decomposition of chemisorbed or physisorbed TiHNF to surface-bound TiHN and F on N/Ti-terminated TiN(100)
functional: optB88-vdW//rev-vdW-DF2
remark: this method puts whole depositions too far uphill
reaction energy (each species adsorbed separately): 1.17 eV

bare NiSi(010), in the setting Pnma, whose b is the shortest axis, C atom (bonded to H and 2 C, and to Si of the surface; one of 2 alike) of intact adsorbed NiCp2, coverage 0.89 per nm²
functional: PBEsol ΔSCF on r²SCAN+rVV10 geometries
remark: not checked against measurements; the thin slab distorts; the surface is metastable, as it has a lower form; partly dissociated, with a bond stretched by over 18%
core-level C 1s binding-energy shift (relative to C bonded to 4 H in gaseous CH4, after adding the adsorbate-free surface's work function): -2.04 eV

a-InGaZnO (In:Ga:Zn = 3:1:2), In atom (bonded to 6 O at 2.05 to 2.30 Å), no defects, quench #2
functional: r²SCAN with semicore states
remark: such values missed their lab check, which had only other elements; a learned potential made the glass
quadrupole coupling C_Q of ¹¹⁵In: -248 MHz

anatase TiO2:Sc,Sb (4 Sc and 4 Sb at Ti sites, 8-formula-unit cell), lowest-energy configuration found, relaxed to zero stress, space group I-4m2, parent anatase axes with a ≤ b
functional: r²SCAN+rVV10
remark: not checked against measurements
lattice constant a: 3.916 Å
lattice constant b: 3.916 Å
lattice constant c: 10.355 Å
volume per formula unit: 39.71 Å³